First-principles data

Calculations on a Fd$\bar{3}$m ZrW$_{2}$(110)/Pmc2$_{1}$ AlGaN$_{2}$(100) [wurtzite (11-20)] stack with r²SCAN+rVV10 (remark: this method failed a lab check: work of separation) yield a work of separation of 3.27 J/m².
Calculations on a Bi(0001)/lithium metasilicate-structured Li$_{2}$SiO$_{3}$(100) stack with r²SCAN+rVV10 (remark: this method failed a lab check: a work of adhesion's change between two substrates) yield a work of separation of 0.220 J/m², a work of adhesion (at most twice the metal's surface energy) of 0.224 J/m² and a contact angle of 106 degrees.
Calculations on an Im$\bar{3}$m Li(100)/Pm$\bar{3}$m TbHg(100) stack, fit 4 with r²SCAN+rVV10 yield a work of separation of 1.66 J/m², a shortest distance across of 2.51 Å and a contact potential of -1.34 eV.
Calculations on a Cmc2$_{1}$ Ge$_{2}$ON$_{2}$(110)/Pna2$_{1}$ MgSiN$_{2}$(010) stack with r²SCAN+rVV10 yield a work of separation of 4.00 J/m², a shortest distance across of 1.79 Å and an interface dipole of -0.0306 eV.
With r²SCAN+rVV10, we obtain for a P$\bar{6}$m2 GaSe(0001)/R$\bar{3}$m Ba$_{3}$V$_{2}$O$_{8}$(0001) stack a work of separation of 0.239 J/m², a shortest distance across of 3.50 Å and an interface dipole of 0.304 eV.
Calculations on a Fd$\bar{3}$m LiGa(100)/Fddd Ag$_{2}$SO$_{4}$(001) stack with r²SCAN+rVV10 (remark: this method failed a lab check: work of separation) yield a work of separation of 2.17 J/m².
With r²SCAN+rVV10, we obtain for a P$\bar{3}$m1 ThCu$_{2}$P$_{2}$(0001)/I$\bar{4}$2m Ag$_{2}$BaGeS$_{4}$(100) stack a work of separation of 0.604 J/m², a shortest distance across of 2.31 Å and an interface dipole of 0.212 eV.
With r²SCAN+rVV10, we obtain for a Pnma BaI$_{2}$(100)/Fd$\bar{3}$m La$_{2}$Sn$_{2}$O$_{7}$(100) stack a work of separation of 0.964 J/m², a shortest distance across of 2.39 Å and an interface dipole of -0.602 eV.